First-principles data

interfacial Al dangling bond backed by three N, with F added, in Si3N4 on the polar faces of Al0.25Ga0.75N, in Al0.25Ga0.75N, 0.7 Å from the metal-polar Al0.25Ga0.75N(0001)/Si3N4 interface (no. 1) by r2SCAN (remark: one site in one model; the site was built around H, so may be tight; a lower structure may be missing; not checked against measurements) → binding energy of F relative to a free F atom (positive if bound), charge state 0 before and after binding 6.95 eV, F binding energy Eb (free-atom reference, EF at the Al0.25Ga0.75N VBM, positive = bound) 4.43 eV, F binding energy Eb (free-atom reference, positive if bound, EF at Al0.25Ga0.75N midgap) 5.88 eV, energy gain on capture of a neutral F atom from vacuum (Fermi level at the Al0.25Ga0.75N conduction-band minimum, positive if exothermic) 6.95 eV
C_O with added F near the a-Al2O3/a-InGaZnO4 interface, depth in a-InGaZnO4 = 1.2 Å, relative to interface 1 by HISS (remark: one site in one model; includes a wider rearrangement of the stack; an unsure charge correction; its depth differs with its charge; not checked against measurements) → fluorine binding energy (positive when bound, relative to the free atom) for EF at the top of the valence band of amorphous InGaZnO4 1.69 eV, F binding energy with EF at midgap of a-InGaZnO4 (free-atom reference, positive = bound) 3.47 eV
V_O + F near the interface of amorphous HfO2 on single-layer WS2, depth in a-HfO2 = 1.1 Å, relative to interface 1 by r²SCAN+rVV10 (remark: one site in one model; not checked against measurements) → binding energy of F relative to a free F atom (positive if bound), charge state +1 before and after binding 7.28 eV
Si dangling bond (backed by three Si) with added F near the interface of HfO2/SiO2 on Si(001), 0.6 Å beneath the top (001) surface of Si in contact with SiO2, interface 1 by HISS (remark: one site in one model; the site was built around H, so may be tight; a lower structure may be missing; not checked against measurements) → binding energy of F relative to a free F atom (positive if bound), charge state 0 before and after binding 5.76 eV, energy required to remove F as a free atom with EF at the top of the Si valence band 5.70 eV, fluorine binding energy referenced to the free atom for a Fermi level in the middle of the silicon band gap (positive when bound) 5.76 eV, energy gained on binding a free fluorine atom when the Fermi level lies at the conduction band minimum of silicon 5.51 eV
•N≡Ga3 dangling bond with an added F, near the interface of Al2SiO5 on GaN(0001), distance from interface 2 1.2 Å, within GaN, (000-1) N-face in contact with Al2SiO5 by HSE06 (remark: one site in one model; the site was built around H, so may be tight; a lower structure may be missing; not checked against measurements) → binding energy of F relative to a free F atom (positive if bound), charge state 0 before and after binding 2.62 eV, F binding energy Eb (free-atom reference, EF at the GaN VBM, positive = bound) 2.62 eV
silicon dangling bond back-bonded to three N atoms with an F atom added, near the interface of Si3N4 on the polar faces of GaN, a-Si3N4/GaN(000-1) N-face, interface 2, 1.0 Å into the a-Si3N4 by HSE06 (remark: one site in one model; the site was built around H, so may be tight; a lower structure may be missing; not checked against measurements) → binding energy of F relative to a free F atom (positive if bound), charge state 0 before and after binding 6.60 eV, F binding energy Eb (free-atom reference, EF at the GaN VBM, positive = bound) 4.47 eV, F binding energy Eb (free-atom reference, positive if bound, EF at GaN midgap) 5.15 eV, energy gain on capture of a neutral F atom from vacuum (Fermi level at the GaN conduction-band minimum, positive if exothermic) 6.60 eV
an N dangling bond (backed by two Si) with added F near the interface of nitrided SiO2 on Si0.75Ge0.25(110) strained to Si, 0.2 Å into the Si0.75Ge0.25 from interface 2 by r2SCAN (remark: one site in one model; the defect moves or rebonds away from this site; the site was built around H, so may be tight; a lower structure may be missing; not checked against measurements) → binding energy of F relative to a free F atom (positive if bound), charge state 0 before and after binding 1.14 eV, F binding energy Eb (free-atom reference, EF at the Si0.75Ge0.25 VBM, positive = bound) 1.01 eV, F binding energy Eb (free-atom reference, positive if bound, EF at Si0.75Ge0.25 midgap) 1.14 eV, energy gain on capture of a neutral F atom from vacuum (Fermi level at the Si0.75Ge0.25 conduction-band minimum, positive if exothermic) 1.14 eV
(V_O + F) near the interface of amorphous SiO2 with overlying monoclinic HfO2(001), depth in a-SiO2 = 0.6 Å, relative to interface 1 by r2SCAN (remark: one site in one model; not checked against measurements) → binding energy of F relative to a free F atom (positive if bound), charge state +1 before and after binding 6.95 eV, binding energy of F relative to a free F atom (positive if bound), charge state 0 before and after binding 5.07 eV, binding energy (positive if bound) relative to a free F atom (Fermi level at the VBM of monoclinic HfO2) 2.89 eV, binding energy (positive if bound) relative to a free F atom (Fermi level at mid-gap of monoclinic HfO2) 5.18 eV